formula	space group	theory	r2SCAN electron mean free path at 300 K [nm]
BaAg2SnAs	I4mm	phonons alone in r²SCAN, at 300 K	7.3
La3AlBr3	Pm-3m	phonons alone in r²SCAN, at 300 K	15.9
NaCl-type YP	-	phonons alone in r²SCAN, at 300 K	31.5
Ac2Al2I	R-3m	phonons alone in r²SCAN, at 300 K	11.1
ThSnSe	P4/nmm	phonons alone in r²SCAN, at 300 K	20.6
SrAu2Al2	P4/nmm	phonons alone in r²SCAN, at 300 K	6.2
ZrZnGa2	P4/mmm	phonons alone in r²SCAN, at 300 K	18.9
Mg2Pd5Zn3	P4/mmm	phonons alone in r²SCAN, at 300 K	29.1
SrPdSb	P-6m2	phonons alone in r²SCAN, at 300 K	7.8
MgRh4Al3	P4/mmm	phonons alone in r²SCAN, at 300 K	75.1
Li7Pd2	P-3m1	phonons alone in r²SCAN, at 300 K	10.8
PbThTe	I4/mmm	phonons alone in r²SCAN, at 300 K	20.1
shandite-type Ni3Sn2S2	R-3m	phonons alone in r²SCAN, at 300 K	6.7
Ac3GaBr3	Pm-3m	phonons alone in r²SCAN, at 300 K	12.1
rock salt YSb	-	phonons alone in r²SCAN, at 300 K	33.6
ThCoSn	P-62m	phonons alone in r²SCAN, at 300 K	8.7